Calculated properties

With r2SCAN ΔSCF, we obtain for a selenium–zinc divacancy in sphalerite zinc monoselenide (charge -2, atom: Zn with 4 Se at 2.38 to 2.49 Å, 3.9 Å from the defect) (remark: such values missed their lab check, which had only other elements) a ΔE_B(Zn 2p) relative to the perfect crystal of -0.81 eV, a Zn 2p BE shift due to initial-state effects, relative to the perfect lattice of -0.80 eV and a final-state relaxation contribution to the Zn 2p BE shift from the perfect-lattice value of -0.01 eV.
With PBEsol at r2SCAN's lattice, we obtain for substitutional B complexed with substitutional Sn in cubic diamond (carbon) (charge 0, C3v symmetry, atom: the defect's B, with 3 C and 1 Sn as neighbours) an Einstein frequency along the stiffest axis (all other atoms fixed) of 1024 1/cm.
With DD-PBE0, we obtain for the fluorine-on-oxygen substitutional defect in Ga₂O₃ (amorphous) (in place of an O atom that had three Ga nearest neighbors at 1.86, 1.89 and 1.96 Å) (remark: a learned potential made the glass; not checked against measurements; one site in one model) a Fermi level, counted upwards from the conduction band minimum, at which the ion takes two electrons and parts into a neutral O vacancy and a distant ion (charge +1) of -0.46 eV.
Calculations on AlN, layered hexagonal, buckling suppressed by constraint, cation-site dopants Be (16.7%) and Sn (16.7%) (no applied stress, one SQS realization with cell contents Al₃₂Be₈Sn₈N₄₈) with HSE06 on r2SCAN+rVV10 geometries (remark: this method missed its lab check) yield a computed band gap E_g (counting any defect levels) of 2.17 eV.